Simulation summary

When an H atom (neighbours Ga at 1.60 Å (which has 4 O), In at 2.08 Å (5 O); nearest O at 2.51 and 2.54 Å) at interstitial H (charge -1; as H on metal; nearest metals Ga at 1.6 Å, In at 2.1 Å, Zn at 2.9 Å, Zn at 3.4 Å and Zn at 3.4 Å) in a-In–Ga–Zn–O with cation ratio In:Ga:Zn = 1:2:1 is calculated with HSE06 on r²SCAN geometries (remark: such values missed their lab check, which had only other elements; a learned potential made the glass; usually not the lowest form at this charge; includes a lasting rearrangement of the glass), the ²H quadrupole coupling C_Q (eQV_zz/h) is 0.091 MHz and the asymmetry ηQ of the quadrupole coupling tensor is 0.07. When an H atom (of a hydroxyl; nearest O at 0.973 and 2.10 Å; its O has Ga at 1.86 Å (which has 4 O), Zn at 1.95 Å (4 O)) at interstitial H (charge +1; as a hydroxyl; nearest metals Ga at 2.4 Å, Zn at 2.6 Å, Zn at 2.9 Å, Ga at 3.2 Å and Zn at 3.2 Å) in amorphous GaZnO_x (Ga/Zn = 1/1) is calculated with r2SCAN meta-GGA (remark: such values missed their lab check, which had only other elements; a learned potential made the glass; includes a lasting rearrangement of the glass), the ²H quadrupole coupling C_Q (eQV_zz/h) is 0.271 MHz and the asymmetry ηQ of the quadrupole coupling tensor is 0.09. When an H atom (of a hydroxyl; nearest O at 0.972 and 1.97 Å; its O has Ga at 2.05 Å (which has 6 O), Ga at 2.12 Å (5 O), In at 2.25 Å (5 O)) at an O vacancy holding two H (charge +2; as one H on metal and a hydroxyl; the missing O was bonded to 2 In and 2 Ga; nearest metals Ga at 1.9 Å, Ga at 2.4 Å, In at 2.5 Å, In at 3.0 Å and In at 3.4 Å) in amorphous In-Ga-Zn oxide (In:Ga:Zn = 2:3:1) is calculated with HSE06 on r²SCAN geometries (remark: such values missed their lab check, which had only other elements; a learned potential made the glass), the ²H quadrupole coupling C_Q (eQV_zz/h) is 0.272 MHz and the asymmetry ηQ of the quadrupole coupling tensor is 0.03. When an H atom (neighbours In at 1.88 Å (which has 5 O), In at 2.11 Å (5 O); nearest O at 2.73 and 2.87 Å) at an O vacancy holding one H (charge +1; as H on metal; the missing O was bonded to 3 In and 1 Zn; nearest metals In at 2.1 Å, In at 2.2 Å, In at 2.5 Å, Zn at 2.7 Å and In at 3.6 Å) in amorphous InZnO_x (In/Zn = 2/1) is calculated with HSE06 on r²SCAN geometries (remark: such values missed their lab check, which had only other elements; a learned potential made the glass; includes a lasting rearrangement of the glass), the ²H quadrupole coupling C_Q (eQV_zz/h) is 0.050 MHz and the asymmetry ηQ of the quadrupole coupling tensor is 0.06. When an H atom (neighbours Zn at 1.67 Å (which has 3 O), In at 2.04 Å (5 O), In at 2.40 Å (5 O); nearest O at 2.69 and 2.75 Å) at an O vacancy holding one H (charge +1; as H on metal; the missing O was bonded to 2 In and 2 Zn; nearest metals Zn at 1.7 Å, In at 2.2 Å, In at 2.5 Å, Zn at 2.7 Å and Ga at 3.2 Å) in amorphous In-Ga-Zn oxide (In:Ga:Zn = 1:1:2) is calculated with HSE06 on r²SCAN geometries (remark: such values missed their lab check, which had only other elements; a learned potential made the glass), the ²H quadrupole coupling C_Q (eQV_zz/h) is 0.045 MHz and the asymmetry ηQ of the quadrupole coupling tensor is 0.23. We ran LAK on r²SCAN geometries on an H atom (of a hydroxyl; nearest O at 0.975 and 1.97 Å; its O has Ga at 1.88 Å (which has 4 O), Ga at 2.02 Å (5 O)) at interstitial H (charge -1; as a hydroxyl; nearest metals Ga at 2.4 Å, Ga at 2.4 Å, In at 3.0 Å, In at 3.0 Å and Zn at 3.3 Å) in amorphous In-Ga-Zn oxide (In:Ga:Zn = 3:1:1) (remark: such values missed their lab check, which had only other elements; a learned potential made the glass; metals trap two of the electrons, and in HSE06 such forms are almost never as stable as charge +1; includes a lasting rearrangement of the glass) and found that its ²H quadrupole coupling C_Q (eQV_zz/h) is 0.259 MHz and its asymmetry ηQ of the quadrupole coupling tensor is 0.11. We ran HSE06 on r²SCAN geometries on an H atom (neighbours Zn at 1.62 Å (which has 3 O), Zn at 1.75 Å (3 O); nearest O at 2.51 and 2.81 Å) at an O vacancy with one H 3.2 Å away (charge -1; as H on metal; the missing O was bonded to 4 Zn; the metals nearest to the vacant site are Zn at 1.5 Å, Zn at 1.6 Å, Zn at 2.0 Å, Zn at 2.7 Å and Zn at 3.2 Å) in amorphous In-Zn oxide (In:Zn = 1:3) (remark: such values missed their lab check, which had only other elements; a learned potential made the glass; it may ionize in a larger cell; metals trap two of the electrons, and in HSE06 such forms are almost never as stable as charge +1) and found that its ²H quadrupole coupling C_Q (eQV_zz/h) is 0.052 MHz and its asymmetry ηQ of the quadrupole coupling tensor is 0.64. We ran LAK on r²SCAN geometries on an H atom (of a hydroxyl; nearest O at 0.974 and 1.87 Å; its O has In at 2.19 Å (which has 6 O), In at 2.20 Å (6 O), In at 2.34 Å (4 O)) at interstitial H (charge -1; as a hydroxyl; nearest metals In at 2.5 Å, Ga at 2.6 Å, In at 2.6 Å, In at 2.7 Å and In at 3.3 Å) in amorphous In-Ga oxide (In:Ga = 2:1) (remark: such values missed their lab check, which had only other elements; a learned potential made the glass; metals trap two of the electrons, and in HSE06 such forms are almost never as stable as charge +1) and found that its ²H quadrupole coupling C_Q (eQV_zz/h) is 0.269 MHz and its asymmetry ηQ of the quadrupole coupling tensor is 0.05. We ran LAK on r²SCAN geometries on an H atom (neighbours Ga at 1.57 Å (which has 4 O), In at 2.08 Å (5 O); nearest O at 2.54 and 2.56 Å) at interstitial H (charge -1; as H on metal; nearest metals Ga at 1.6 Å, In at 2.1 Å, Ga at 3.0 Å, Ga at 3.0 Å and Ga at 3.3 Å) in amorphous InGaO_x (In/Ga = 1/5) (remark: such values missed their lab check, which had only other elements; a learned potential made the glass; usually not the lowest form at this charge) and found that its ²H quadrupole coupling C_Q (eQV_zz/h) is 0.076 MHz and its asymmetry ηQ of the quadrupole coupling tensor is 0.41. When an H atom (neighbours Zn at 1.73 Å (which has 3 O), Zn at 1.74 Å (3 O), Zn at 1.95 Å (3 O); nearest O at 2.74 and 2.81 Å) at an O vacancy holding two H (charge 0; as two H on metals; the missing O was bonded to 4 Zn; nearest metals Zn at 1.9 Å, Zn at 1.9 Å, Zn at 1.9 Å, Zn at 2.2 Å and Ga at 3.5 Å) in a-In–Ga–Zn–O with cation ratio In:Ga:Zn = 5:1:6 is calculated with HSE06 on r²SCAN geometries (remark: such values missed their lab check, which had only other elements; a learned potential made the glass), the ²H quadrupole coupling C_Q (eQV_zz/h) is -0.044 MHz and the asymmetry ηQ of the quadrupole coupling tensor is 0.64. When an H atom (neighbours Ga at 1.64 Å (which has 5 O), Ga at 1.71 Å (4 O); nearest O at 2.25 and 2.38 Å) at interstitial H (charge -1; as H on metal; nearest metals Ga at 1.6 Å, Ga at 1.7 Å, Ga at 2.8 Å, Ga at 3.0 Å and Ga at 3.1 Å) in amorphous GaZnO_x (Ga/Zn = 5/1) is calculated with HSE06 on r²SCAN geometries (remark: such values missed their lab check, which had only other elements; a learned potential made the glass; usually not the lowest form at this charge), the ²H quadrupole coupling C_Q (eQV_zz/h) is 0.099 MHz and the asymmetry ηQ of the quadrupole coupling tensor is 0.11. When an H atom (neighbours Zn at 1.65 Å (which has 4 O), Zn at 1.67 Å (3 O); nearest O at 2.67 and 2.73 Å) at an O vacancy holding one H (charge -1; as H on metal; the missing O was bonded to 4 Zn; nearest metals Zn at 1.7 Å, Zn at 1.8 Å, Zn at 2.3 Å, Zn at 3.2 Å and Zn at 3.4 Å) in amorphous InZnO_x (In/Zn = 1/2) is calculated with HSE06 on r²SCAN geometries (remark: such values missed their lab check, which had only other elements; a learned potential made the glass; it may ionize in a larger cell; metals trap two of the electrons, and in HSE06 such forms are almost never as stable as charge +1; includes a lasting rearrangement of the glass), the ²H quadrupole coupling C_Q (eQV_zz/h) is 0.087 MHz and the asymmetry ηQ of the quadrupole coupling tensor is 0.08.